Calculated properties

compound	space group	case	theory	result
Ag3 In1	P63/mmc, no. 194	lead-for-indium substitution (PbIn), substituted fraction x = 1/6	v2-sregTM	density of states within about 0.4 eV of the Fermi level 0.318 states/eV per atom
Ag1 Al1 Co1 Ti1	P4mm, no. 99	neutral cobalt vacancy defect (VCo), 32 atoms/cell	DFT-PBEsol	density of states within about 0.4 eV of the Fermi level 0.799 states/eV per atom; spin polarisation near the Fermi level 5.09 %; largest spin moment on one atom 0.496 μB